## Sr2CdZnO2Se2 in P3m1, #156
r²SCAN results
splitting of the top two valence bands: 0.00 eV

## RbCu2TaSe4 in Ama2
r2SCAN+rVV10 results
zz component of the Rb electric-field-gradient tensor in its principal axis system: -1.29 ×10²¹ V/m²
quadrupole asymmetry parameter for rubidium: 0.22
absolute value of eQV_zz/h at the rubidium nucleus: 4.17 MHz
highest NQR transition frequency for Rb: 2.10 MHz
zz component of the Ta electric-field-gradient tensor in its principal axis system: -6.17 ×10²¹ V/m²
quadrupole asymmetry parameter for tantalum: 0.14

## Zn2In2O5 in P63/mmc, #194
r²SCAN results
average Bader charge of Zn: 1.29 e
average Bader charge of In: 1.94 e
average Bader charge of O: -1.29 e

## ordered Ba0.5Ca2.5Zn2 in P4/mmm, #123
r²SCAN results
ε2^inter(3 eV): 4.7
ε2^inter(5 eV): 3.1

## Zr2TiInN in P4/mmm, #123
r²SCAN results
CIE 1976 lightness: 77
CIELAB red-green coordinate a*: 1
yellowness (b*): -4
chroma in the CIE L*a*b* colour space: 4

## Rb3PbF7 in Cm
r²SCAN results
effective mass mn* for electrons 14° away from [101]: 1.2 m_0
effective electron mass in the b direction: 1.2 m_0
effective mass mn* for electrons 6° away from [10−1]: 1.3 m_0

## LaMg2GeSi in I4mm, #107
r²SCAN results
nearest-neighbour bond length d(Ge–Si): 2.49 Å
nearest-neighbour bond length d(Mg–Si): 2.72 Å
nearest-neighbour bond length d(La–Si): 3.32 Å

## HfFePt2 in I4/mmm, #139
r²SCAN results
density of states at the Fermi energy including spin-orbit interaction: 0.43 per eV per atom
cohesive energy Ec including the spin-orbit interaction: 6.05 eV atom⁻¹

## CoTaNbO6 in P42nm, #102
r2SCAN+U results
Néel transition temperature: 0.86 K
magnetic transition temperature (MFA): 12 K
Weiss constant θ: -8.9 K

## USeI in Pmmn
r2SCAN+rVV10 results
effective electron mass in the b direction: 1.6 m_0
electron effective mass along [100]: 2.4 m_0
electron effective mass along c: 5.0 m_0

## FrCuZrS3 in Cmcm
r2SCAN shifted to the HSE06 gap results
refractive index extrapolated to infinite wavelength: 2.59
high-frequency dielectric constant: 6.70
refractive index at a wavelength of 589 nm: 2.96
optical birefringence (λ → ∞): 0.393
optical anisotropy Δn (589 nm): 0.681
absorption threshold for vertical transitions at α = 1 μm⁻¹: 1.57 eV

## YbOs2P2 in I4/mmm, #139
r²SCAN results
real part of the dielectric function at 633 nm: 4.1
imaginary permittivity ε″ at 633 nm: 11